First-principles data

We ran GGA-PBE on ordered Ga1.5Al0.5O3 (Cm) and found that its hole eff. mass (directional harmonic avg.) is 3.443 m0.

We ran PBEsol+D3 on ordered Ge1.5Sn1.5N4 (Pm) (remark: doubtful) and found that its hole eff. mass (directional harmonic avg.) is 0.980 m0.